PET-OMat-S (machine-learned potential) gives TaNbSb2 (space group Imm2) a frequency of the lowest Γ-point optical mode (negative values denote imaginary frequencies) of 102.7 cm^-1.
PET-MAD-S 1.6+D3(BJ) (machine-learned potential) predicts that S4SnTi (space group P-3m1) (+1.6% equibiaxial strain in (0001)) (remark: without LO-TO splitting) has an ω_max(Γ) of 374 cm^-1.